DFT results

hydroxylated monoclinic-phase HfO2 (-111), OH site density 2.3 per nm² terminal plus 2.3 per nm² bridging, reaction O-Sn(NMe2)3* + H2O → O-Sn(NMe2)2(OH)* + HNMe2 (co-reactant's ligand exchange; following O-H* + Sn(NMe2)4 → O-Sn(NMe2)3* + HNMe2; the grafted Sn is bonded to two O of the surface), 1.31 nm² slab cell
functional: r2SCAN+rVV10
new Sn-O bond length in the product: 2.07 Å